{"compound": "CuZr24W7N48", "space_group": "Cm", "method": "r²SCAN", "bulk elastic modulus [GPa]": 190}